DFT results

DFT (r2SCAN) run on MgZnS2 (P3m1) finished: E_f = -1.3 eV atom⁻¹
SCAN run on LaCuGe (P-6m2), +1.5% biaxial strain in the (0001) plane finished: V/N = 22 Å³/atom
HSE06+D3(BJ) run on 6R-Se2Ta (R3m, No. 160), uniaxially strained by -1% along [11-20] finished: mean density of states in a window of roughly ±0.2 eV centred on EF = 0.440 states/eV per atom, strain energy per atom = 1.122 meV atom⁻¹, longitudinal stress in uniaxial tension (+) or compression (−) = -1.681 GPa
HISS run on SbBTe (R-3m) finished: mean density of states in a window of roughly ±0.2 eV centred on EF = 0.315 states/eV per atom
DFT (PBEsol) run on PbSe6Sn4Zn (P2/m, No. 10) finished: V/N = 25 Å³/atom
PET-OMat-S (machine-learned potential) run on LiRuNiGa (F-43m) finished: GH = 60.63 GPa, Young's modulus (Voigt–Reuss–Hill average) = 159.1 GPa, C11 = 189.4 GPa, C12 = 116.8 GPa, C44 = 85.49 GPa, Poisson's ratio from the Hill-averaged bulk and shear moduli = 0.312
DFT (r2SCAN) run on ordered RhAl1.5In1.5 (Pmc21, No. 26) finished: V/N = 18 Å³/atom
MS0 run on Se8VW3 (P-6m2, No. 187), +1.6% (10-10) biaxial strain, out-of-plane dimension fixed finished: net magnetization = 0.1 μ_B/atom